At the r2SCAN level, a random alloy of V0.733Mn0.267B (Cmcm) shows an enthalpy of formation of -0.8 eV atom⁻¹.